Computed values

| formula | symmetry | system | method | result |
|---|---|---|---|---|
| Al4 Ni1 Y1(010) surface | #63 | slab: large | BEEF-vdW, on RPBE's structures | E_ads(Cl) from BEEF-vdW -2.14 eV |
| ErNiCu | Imma | (211) surface, slab: large | BEEF-vdW, on RPBE's structures | E_ads(Cl) from BEEF-vdW -2.65 eV; BEEF-vdW adsorption energy of OH -2.23 eV; ΔΔE_ads(Cl − OH) from DFT with BEEF-vdW -0.42 eV |
| In1 Mg9(0001) surface | #187 | slab: large | BEEF-vdW, on RPBE's structures | E_ads(Cl) from BEEF-vdW -1.87 eV |